DFT results

With HSEsol, we obtain for WRh2O6 (space group P4_2/mnm) a computed band gap of 1.15 eV.

Calculations on In2Co3P4 (space group Pm) with r2SCAN+rVV10 (remark: the magnetic order is undecided) yield a net magnetic moment of 0.05 μB per atom.

Calculations on Ti5Fe5KF36 (space group P2/m) with r2SCAN+U yield a shear modulus of 24 GPa and a Young's modulus of 54 GPa.

With r2SCAN meta-GGA, we obtain for CrTi3C (space group P4/mmm) a computed band gap of 0.00 eV.

Calculations on Al2MgSe4 (space group P-42m) with AFQMC on cohesion (with the RPA's size correction) yield a cohesive energy by AFQMC of 3.73 eV per atom and a share of the cohesive energy that comes from correlation of 36 %.

Calculations on W2NbCrLi4O12 (space group P1) with r2SCAN+U yield a formation energy of -2.46 eV per atom.

With r2SCAN+U+rVV10, we obtain for BiNi2TiO6 (space group R-3) (remark: the magnetic order is undecided) a largest atomic moment of 1.70 μB, a magnetisation of 0.00 T and a lead of parallel spins over the best other order of -14 meV per magnetic atom.

Calculations on Cd4As2IBr (space group I-42m) with r2SCAN+rVV10 yield a formation energy of -0.38 eV per atom.